Computed values

(101̄0)-oriented LaPd₂Zn surface [P6₃/mmc], 7.6 Å thick / DFT-PBEsol / D(E) averaged from about 0.2 eV below to about 0.2 eV above E_F: 0.571 states/eV per atom
ZrTi3N4 [P4/mmm], (110) surface, 6.5 Å film / DFT-PBEsol / D(E) averaged from about 0.2 eV below to about 0.2 eV above E_F: 0.371 states/eV per atom
SrPtIn2 [Cmcm], (001) surface, 3.9 Å film / DFT-PBEsol (remark: doubtful) / D(E) averaged from about 0.2 eV below to about 0.2 eV above E_F: 1.122 states/eV per atom
3R-niobium disulphide [R3m], ultrathin sheet, 5L / rVV10 / D(E) averaged from about 0.2 eV below to about 0.2 eV above E_F: 0.983 states/eV per atom
Ni₃Ga₂Sn₂ [C2/m] / DFT-PBE / D(E) averaged from about 0.2 eV below to about 0.2 eV above E_F: 0.336 states/eV per atom
ZrMoTe8 [P422], (100) surface, 19.7 Å film / DFT-PBE / D(E) averaged from about 0.2 eV below to about 0.2 eV above E_F: 0.625 states/eV per atom
Sr, (311) film, about 8 Å thick, with Cs for the outermost Sr / DFT (LDA) / D(E) averaged from about 0.2 eV below to about 0.2 eV above E_F: 1.283 states/eV per atom
(0 1 0)-oriented Ba₃Al₂Si₂ surface [Immm], 12.5 Å thick / DFT-PBE / D(E) averaged from about 0.2 eV below to about 0.2 eV above E_F: 0.605 states/eV per atom
indium(III) antimonide, slab model of the (100) surface, about 12 Å thick, with arsenic in place of the outermost antimony / RPBE / D(E) averaged from about 0.2 eV below to about 0.2 eV above E_F: 0.437 states/eV per atom
(1 1 0)-oriented TiMoGe₂Si₂ surface [F222], 6.3 Å thick / DFT-r2SCAN / D(E) averaged from about 0.2 eV below to about 0.2 eV above E_F: 0.587 states/eV per atom
VWCo2Si2 [Pmc21], (010) surface, 13.6 Å film / DFT-r2SCAN / D(E) averaged from about 0.2 eV below to about 0.2 eV above E_F: 0.856 states/eV per atom
(1 0 0)-oriented Au₃CuSn₄ surface [C2/m], 5.4 Å thick / DFT-r2SCAN (remark: doubtful) / D(E) averaged from about 0.2 eV below to about 0.2 eV above E_F: 0.460 states/eV per atom
(1 1 0)-oriented RuIr surface [P4/mmm], 7.6 Å thick / DFT-PBE / D(E) averaged from about 0.2 eV below to about 0.2 eV above E_F: 1.147 states/eV per atom
γ-TiCu [P4/nmm], (001) surface, 11.7 Å film / DFT (LDA) / D(E) averaged from about 0.2 eV below to about 0.2 eV above E_F: 1.097 states/eV per atom
Rh2GeSi [Pmn21], (100) surface, 6.4 Å film / DFT-PBE / D(E) averaged from about 0.2 eV below to about 0.2 eV above E_F: 0.468 states/eV per atom
(112̄0)-oriented CoCu surface [P6̄m2], 3.7 Å thick / DFT-r2SCAN / D(E) averaged from about 0.2 eV below to about 0.2 eV above E_F: 0.517 states/eV per atom / spin polarisation near the Fermi level: -40.35 % / maximum site-projected spin moment: 2.011 Bohr magnetons
indium, slab model of the (110) surface, about 13 Å thick, with tantalum in place of the outermost indium / DFT-r2SCAN / D(E) averaged from about 0.2 eV below to about 0.2 eV above E_F: 1.644 states/eV per atom
(0 1 0)-oriented TaNb₃Ru₄ surface [Cmmm], 6.0 Å thick / DFT-PBE / D(E) averaged from about 0.2 eV below to about 0.2 eV above E_F: 1.179 states/eV per atom
(1 0 0)-oriented MoGeSi surface [Pmn2₁], 10.1 Å thick / DFT-PBE / D(E) averaged from about 0.2 eV below to about 0.2 eV above E_F: 0.248 states/eV per atom
(1 0 0)-oriented TiGaSb surface [Fdd2], 7.9 Å thick / DFT-PBEsol / D(E) averaged from about 0.2 eV below to about 0.2 eV above E_F: 0.850 states/eV per atom
(0 0 1)-oriented CoPt surface [Pmma], 13.7 Å thick / DFT-PBEsol / D(E) averaged from about 0.2 eV below to about 0.2 eV above E_F: 1.152 states/eV per atom / spin polarisation near the Fermi level: -64.00 % / maximum site-projected spin moment: 1.953 Bohr magnetons
Mn₂CuSn [Ama2] / rev-vdW-DF2 / D(E) averaged from about 0.2 eV below to about 0.2 eV above E_F: 0.779 states/eV per atom / spin polarisation near the Fermi level: -1.99 % / maximum site-projected spin moment: 2.516 Bohr magnetons
(0 0 1)-oriented Ru₂GaBi surface [P2₁], 10.1 Å thick / DFT-PBEsol / D(E) averaged from about 0.2 eV below to about 0.2 eV above E_F: 1.044 states/eV per atom
HfTiGe₂ [Amm2] / DFT-PBEsol / D(E) averaged from about 0.2 eV below to about 0.2 eV above E_F: 0.457 states/eV per atom / average band velocity magnitude at E_F: 3.941 10⁵ m/s
Ba₃Al₃SiGe₂ [R32] / DFT-PBEsol / D(E) averaged from about 0.2 eV below to about 0.2 eV above E_F: 0.557 states/eV per atom
scandium antimonide, slab model of the (001) surface, about 12 Å thick, with lutetium in place of the outermost scandium / DFT-PBE / D(E) averaged from about 0.2 eV below to about 0.2 eV above E_F: 0.195 states/eV per atom
Ni3Al4 [C2/m], (001) surface, 4.5 Å film / AM05 / D(E) averaged from about 0.2 eV below to about 0.2 eV above E_F: 0.598 states/eV per atom
(1 1 0)-oriented LiAg₂Cd surface [Fm3̄m], 4.6 Å thick / DFT-PBE (remark: doubtful) / D(E) averaged from about 0.2 eV below to about 0.2 eV above E_F: 0.370 states/eV per atom
(0 0 1)-oriented Ta₂NbC₃ surface [Immm], 9.4 Å thick / DFT-PBEsol / D(E) averaged from about 0.2 eV below to about 0.2 eV above E_F: 0.407 states/eV per atom
(112̄0)-oriented TiNiSi₄ surface [R3̄m], 5.5 Å thick / RPBE / D(E) averaged from about 0.2 eV below to about 0.2 eV above E_F: 0.585 states/eV per atom
(101̄0)-oriented titanium monoxide surface [P6̄2m], 11.4 Å thick / DFT-r2SCAN / D(E) averaged from about 0.2 eV below to about 0.2 eV above E_F: 0.479 states/eV per atom
InBP₂ [P3m1] / DFT-PBEsol / D(E) averaged from about 0.2 eV below to about 0.2 eV above E_F: 0.141 states/eV per atom